Calculated properties

Compound  Symmetry  System  Theory  Remark  Result
anatase-type ZrO2  I41/amd  neutral Zr vacancy, 30-atom cell, O-rich  PBE  -  defect formation enthalpy ΔHf 6.98 eV
(100) ordered W0.6Mo0.4 surface  C2/m  12.8 Å film  revPBE  -  calculated energy gap 0.00 eV
(111) Ca2OsH6 surface  Fm-3m  8.3 Å film  PBE0@PBE  -  calculated energy gap 4.46 eV
Ba2SrTi3O9  Pm  scandium atom occupying a titanium lattice site (site 1 of 2), 1 in 6  r2SCAN  -  total spin magnetic moment of the cell 0.988 μ_B; maximum atom-resolved spin moment 0.080 μ_B
K2Bi2SnS6  P-31m  -  MACE-MPA-0 (machine-learned potential)  -  isotropic shear modulus μ (Hill approximation) 12.68 GPa; VRH Young's modulus 32.76 GPa; Γ-point frequency of the computational cell's topmost phonon branch 264.1 cm⁻¹; VRH Poisson's ratio 0.292; isotropic aggregate VP 3.214 km/s; transverse sound velocity vt of the polycrystalline aggregate 1.741 km/s
Ag2GaAlO4  P-3m1  -  SevenNet-l3i5 (machine-learned potential)  -  V/N 12.0 Å³/atom
NbMoTe4  P-6m2  neutral tellurium self-interstitial, 24-atom cell  optB88-vdW  -  average DOS within approximately ±0.4 eV of the Fermi level 0.359 states/eV per atom
ZnTe  F-43m  Ag substituting for Zn, 1 in 16  PBE  -  substitution energy 1.21 eV
MgHgZnTe3  P3m1  (11-20) surface, 4.5 Å film  r2SCAN  -  surface energy 0.22 J/m2
(001) rock-salt BaO surface  -  16.8 Å film  PBEsol  -  nearest-neighbor distance averaged over all atoms 2.633 angstrom; distance between the top and bottom atomic planes of the slab 13.79 angstrom; minimum distance between any two atoms 2.581 angstrom
(11-20) In3P2Sb surface  P3m1  4.3 Å film  HSE06  -  conduction band minimum below the vacuum level 3.33 eV
BiTeCl  P6_3mc  atomically thin sheet, 3 layers  r2SCAN  doubtful  E_vac − E_VBM 4.33 eV
In2Ga2Sb3P  Fmm2  -  PET-MAD-S 1.6 (machine-learned potential)  -  isotropic aggregate VP 3.970 km/s; transverse sound velocity vt of the polycrystalline aggregate 2.223 km/s; Debye temperature ΘD from the average sound velocity 238.8 K
Ga3Se2S  Cm  sheet, 1 layer  LDA  doubtful  conduction band minimum below the vacuum level 4.17 eV
Zr2PdZn  -  (110)-oriented film, about 10 Å thick, with Pt for the outermost Pd  PBE  -  work function 4.04 eV
(11-20) ordered Si0.5Ge0.5 surface  P3m1  5.9 Å film, hydrogen-capped  PBE  -  conduction band minimum below the vacuum level 2.91 eV